First-principles data

Task: estimate the DFT-r2SCAN result for a neutral Ga vacancy defect in copper gallium aluminum oxide (Cu₂GaAlO₄) (space group P3̄m1, no. 164) (32 atoms/cell).
Answer: net spin magnetization integrated over the cell 3 μB and largest local magnetic moment (spin contribution) 0.235 μB